Compound; Symmetry; Method; Doping-limit window width [eV]
SrAlSiN3; Cc; derived from HSE06, and from the study of doping limits (r²SCAN, against HSE06's band edges); 2.31
Sr2ZnN2; I4/mmm; derived from HSE06, and from the study of doping limits (r²SCAN+rVV10, against HSE06's band edges); 2.04
Cu2ZnSnSe2S2; Fmm2; derived from HSE06, and from the study of doping limits (r²SCAN, against HSE06's band edges); 0.47
Ti2SnO6; P-31m; derived from HSE06, and from the study of doping limits (r²SCAN, against HSE06's band edges); 2.22
Ag2CdSiTe4; I-42m; derived from HSE06, and from the study of doping limits (r²SCAN, against HSE06's band edges); 0.41
Cu3PS4; Pmn21; derived from HSE06, and from the study of doping limits (r²SCAN+rVV10, against HSE06's band edges); 2.35
Sc2SnTe4; Pnma; derived from HSE06, and from the study of doping limits (r²SCAN+rVV10, against HSE06's band edges); 0.66
AgCd2AlTe4; I-42m; derived from HSE06, and from the study of doping limits (r²SCAN+rVV10, against HSE06's band edges); 0.78
chalcopyrite magnesium germanium diphosphide; -; derived from HSE06, and from the study of doping limits (r²SCAN, against HSE06's band edges); 1.54
BaZn2O3; Cmc2_1; derived from HSE06, and from the study of doping limits (r²SCAN, against HSE06's band edges); 2.86
Mg2Cd3Se5; Cmc2_1; derived from HSE06, and from the study of doping limits (r²SCAN+rVV10, against HSE06's band edges); 2.82
MgHgSi2P4; I-4; derived from HSE06, and from the study of doping limits (r²SCAN, against HSE06's band edges); 1.47
spinel Y2MgS4; Fd-3m; derived from HSE06, and from the study of doping limits (r²SCAN, against HSE06's band edges); 2.67
Mg4CdSe5; Cmc2_1; derived from HSE06, and from the study of doping limits (r²SCAN+rVV10, against HSE06's band edges); 3.07
Zn4Te3Se; Pmm2; derived from HSE06, and from the study of doping limits (r²SCAN+rVV10, against HSE06's band edges); 2.37
Cd3BeS4; I-42m; derived from HSE06, and from the study of doping limits (r²SCAN, against HSE06's band edges); 2.96
CuAlP2S6; R3; derived from HSE06, and from the study of doping limits (r²SCAN+rVV10, against HSE06's band edges); 0.23
AgZnGaSe3; Cm; derived from HSE06, and from the study of doping limits (r²SCAN+rVV10, against HSE06's band edges); 0.87
Cd8Se7S; F-43m; derived from HSE06, and from the study of doping limits (r²SCAN, against HSE06's band edges); 2.67
Mg2TeSe; R3m; derived from HSE06, and from the study of doping limits (r²SCAN+rVV10, against HSE06's band edges); 3.10
Cu2HgIn2S5; C2221; derived from HSE06, and from the study of doping limits (r²SCAN+rVV10, against HSE06's band edges); 0.38
Zn3TeSe2; Cc; derived from HSE06, and from the study of doping limits (r²SCAN+rVV10, against HSE06's band edges); 2.58
BaSr7Ti8O24; Pm-3m; derived from HSE06, and from the study of doping limits (r²SCAN, against HSE06's band edges); 3.42
ScNbNi2Sn2; R3m; derived from HSE06, and from the study of doping limits (r²SCAN, against HSE06's band edges); 0.99